1. tetragonal ordered ZnSe₀.₈Te₀.₂ (I4̄m2, tetragonal), under biaxial strain of -2% in the (100) plane: r2SCAN (remark: without LO-TO splitting) highest zone-center phonon frequency 239 cm-1
2. tetragonal ZnRh₂Ru (I4̄m2, tetragonal): PBEsol (remark: without LO-TO splitting) highest zone-center phonon frequency 257 cm-1
3. MoSi2-type AlAu₂, under biaxial strain of +2% in the (110) plane: EAM (force field) (remark: without LO-TO splitting) highest zone-center phonon frequency 214 cm-1
4. Ga3AlAs2Sb2 (Pmm2), on the lattice of Ga3AlP2Sb2: r2SCAN (remark: without LO-TO splitting) highest zone-center phonon frequency 377 cm-1